Computed values

Formula  System  Theory  Remark  C-H bond length in the transition state (breaking bond) [Å]  ν_imag of the transition state (magnitude, slab frozen) [cm⁻¹]  net atomic Bader charges summed over the adsorbate in the transition state [e]  Zero-point energy contribution to the forward activation barrier [eV]
the reaction Ti(CH3CH(CH3)O)4* → Ti(CH3CH(CH3)O)3(CH3C(CH3)O)* + H* on Si-terminated C54-TiSi2(111) precovered with 7.7 CH3 per nm²  1.82 nm² cell  rev-vdW-DF2  the surface itself rearranges; a lower path may have been missed  2.29  71  -0.37  -0.20
reaction Ru(MeCp)2* → Ru(cyclo[C(CH2)CHCHCHCH])(MeCp)* + H* on Ru(0001) precovered with 7.5 O per nm²  1.59 nm² cell  rev-vdW-DF2  the barrier may be too high, as the path starts above the reactants' lowest state  1.48  882  0.15  -0.12
the reaction CH2* → CH* + H* on Rh(100)  -  rev-vdW-DF2  -  1.42  509  -0.36  -0.06
reaction Co(EtCp)* → Co(cyclo[C(CHCH3)CHCHCHCH])* + H* on Co/Si-terminated CoSi2(110)  -  rev-vdW-DF2  -  1.72  632  -0.87  -0.23